DFT results

- TlInCl2 (Pnma): r²SCAN+rVV10 volume 28.9 Å3/atom
- ScMoF6 (Fm-3m): r2SCAN elastic shear modulus 39 GPa, Young's modulus 104 GPa